| formula | symmetry | case | theory | result |
|---|---|---|---|---|
| Mo2 S8 Sn1 Ti1 | C2/m, #12 | - | DFT (PBEsol) | compression modulus 46 GPa |
| C1 Si1 V2 | Pmmn, #59 | under 3 GPa pressure | r2SCAN+SOC | average volume per atom 11.6 Å3/atom |